Calculated properties

Cs₂Pd₃Se₄ (space group Fmmm, no. 69) / r²SCAN+rVV10 / mean Bader charge (Cs) 0.79 e / mean Bader charge (Pd) 0.10 e / mean Bader charge (Se) -0.47 e